First-principles data

half-Heusler LiZnP, uniaxial [110] strain of +0.75% by WC => calculated lowest direct bandgap 1.551 eV
coesite (SiO2) (space group C2/c), under biaxial strain of -4.5% in the (001) plane, other dimensions fixed by DFT-PBEsol => calculated energy band gap 6.02 eV [experimental value: unstrained SiO2 (quartz, P3121): band gap 9.0 eV (approximate)]
wurtzite AlN (space group P63mc), at 9 GPa by DFT (LDA) => average electronic part of the relative permittivity 4.468, isotropically averaged refractive index n(λ → ∞) 2.114, ne − no 0.052 [experimental value: AlN (P63mc) at ambient pressure: electronic permittivity 4.6, refractive index 2.2]
WMoTe4 (space group P-6m2) by rVV10 => V/N 26.6 A^3/atom
Sc2Se3 (space group Pnma) by PET-OMat-S (machine-learned potential) => V/N 21.4 A^3/atom
FePt2Au (space group P4/mmm) by EAM (force field) (remark: not the ground state) => bulk modulus 245 GPa
Fe9PtSn2 (space group Cmmm), uniaxial strain ∥ [100]: +3.6%, transverse dimensions constant by DFT-PBEsol => mean nearest-neighbor separation 2.604 Å, minimum distance from Pt to its nearest neighbors 2.621 Å, longest Pt bond length in the first coordination shell 2.724 Å
ordered NbAs0.5P0.5 (space group Pc), P = 12 GPa by PET-OMAD-S+D3(BJ) (machine-learned potential) => V/N 14.9 A^3/atom
PbGe4SiN8 (space group C2/m) by DFT-PBE => effective mass of electrons 0.17 m₀
WMo3S8 (space group Imm2), +1% biaxial strain in the (010) plane, other dimensions held by vdW-DF-C09 (remark: doubtful) => effective mass of electrons 0.62 m₀
MnI2, freestanding sheet, εxx = +2%, other strain components zero, x ∥ shortest lattice vector by DFT-PBEsol => maximum spin magnetic moment on a single atom 4.305 Bohr magnetons, E_strained − E_unstrained 1.819 meV/atom, uniaxial membrane stress (negative in compression) 0.631 N/m
delta-AuSn (space group P63/mmc), at 2 GPa by DFT-PBEsol => relative volume variation -2.049 %